Simulation summary

Calculations on the Mn impurity on the (111) surface of Cu in Fm$\bar{3}$m, cubic (unreconstructed, with the B step (close-packed, with a triangular microfacet), on the vicinal (332) surface with terraces 11.7 Å wide, one Mn per 7.6 Å of step, with Mn in place of a top-layer Cu atom at the step's foot) with r²SCAN+rVV10 on rescaled PBEsol geometries yield a local magnetic moment on Mn of 3.9 Bohr magnetons.
With DFT (r2SCAN), we obtain for Mn_Ir at the (111) intrinsic stacking fault in Ir in Fm$\bar{3}$m, cubic a magnetic moment of Mn at the site nearest the fault plane of 3.50 Bohr magnetons and a magnetic moment of the manganese atom at a site remote from the fault plane of 3.41 Bohr magnetons.
Calculations on manganese diffusing by the vacancy mechanism in NiAl in Pm$\bar{3}$m, cubic (on Ni's site, paired with a vacancy of Ni) with DFT (r2SCAN) yield a magnetic moment of Mn at the transition state of 3.21 Bohr magnetons, a transition-state relaxation volume of 8.2 Å^3, a closest Mn-Al contact in the saddle-point configuration of 2.53 Å and a closest Mn-Ni contact in the saddle-point configuration of 2.80 Å.
Calculations on the Mn_Al + N_i defect complex in Al in Fm$\bar{3}$m, cubic (108-site supercell, 1.93 Å apart, sharing no host neighbours, N beside 3 Al) with DFT (r2SCAN) yield a local magnetic moment on Mn of 3.30 Bohr magnetons and a local magnetic moment on N of 0.00 Bohr magnetons.
With optB86b-vdW on r²SCAN geometries, we obtain for an interstitial manganese atom in TaC in Fm$\bar{3}$m, cubic a local magnetic moment on Mn of 0.68 Bohr magnetons.
Calculations on Mn_Al at the (111) intrinsic stacking fault in AlAs in F$\bar{4}$3m, cubic (charge -1) with DFT (r2SCAN) yield a magnetic moment of Mn at the site nearest the fault plane of 4.41 Bohr magnetons and a magnetic moment of the manganese atom at a site remote from the fault plane of 4.40 Bohr magnetons.
With DFT (r2SCAN), we obtain for an interstitial manganese atom in Ti in P6$_3$/mmc, hexagonal a local magnetic moment on Mn of 0.0 Bohr magnetons, a relaxation volume of 13.1 Å^3 and a minimum Mn-Ti distance of 2.05 Å.
With RPBE on r²SCAN geometries, we obtain for manganese replacing titanium in Ti$_2$N in P4$_2$/mnm, tetragonal a local magnetic moment on Mn of 2.40 Bohr magnetons.
Calculations on Mn migration by the interstitial mechanism in TaSi2 in P6222 with PBEsol on r²SCAN geometries yield a magnetic moment of Mn at the transition state of 0.0 Bohr magnetons.
With optB86b-vdW on r²SCAN geometries, we obtain for an interstitial manganese atom in TiC in Fm$\bar{3}$m, cubic a local magnetic moment on Mn of 0.85 Bohr magnetons.
Calculations on Mn migration by the vacancy mechanism in Al3Sc in Pm-3m (on Al's site, paired with a vacancy of Al) with RPBE on r²SCAN geometries yield a magnetic moment of Mn at the transition state of 3.37 Bohr magnetons.
With DFT (r2SCAN), we obtain for Mn on Ag's site at the top of the slip by 1/6[11-2] on (111) in Ag in Fm-3m a magnetic moment of Mn at the site nearest the fault plane of 4.39 Bohr magnetons and a magnetic moment of the manganese atom at a site remote from the fault plane of 4.38 Bohr magnetons.
With DFT (r2SCAN), we obtain for Mn_Pt at the (111) intrinsic stacking fault in Pt in Fm$\bar{3}$m, cubic a magnetic moment of Mn at the site nearest the fault plane of 4.05 Bohr magnetons and a magnetic moment of the manganese atom at a site remote from the fault plane of 4.01 Bohr magnetons.
Calculations on the Mn impurity on the (110) surface of Mo in Im$\bar{3}$m, cubic (unreconstructed, with the step along [1-11], on the vicinal (5 4 -1) surface with terraces 11.5 Å wide, one Mn per 8.1 Å of step, with Mn in place of a step-edge Mo atom) with RPBE on rescaled PBEsol geometries yield a local magnetic moment on Mn of 3.1 Bohr magnetons.
With DFT (r2SCAN), we obtain for Mn_Ta at the (112) CTB in Ta in Im$\bar{3}$m, cubic (after sliding sideways from the ideal structure) a magnetic moment of Mn at the site nearest the fault plane of 3.24 Bohr magnetons and a magnetic moment of the manganese atom at a site remote from the fault plane of 3.12 Bohr magnetons.
Calculations on Mn migration by the vacancy mechanism in WC in P-6m2 (on W's site, paired with a vacancy of W) with PBEsol on r²SCAN geometries yield a local magnetic moment on Mn in the most stable configuration of 0.59 Bohr magnetons.
Calculations on Mn on Al's site at the antiphase boundary on (112) in RuAl in Pm-3m (with a shift of 1/2[11-1], after sliding sideways from the ideal structure) with DFT (r2SCAN) yield a magnetic moment of Mn at the site nearest the fault plane of 3.16 Bohr magnetons and a magnetic moment of the manganese atom at a site remote from the fault plane of 2.96 Bohr magnetons.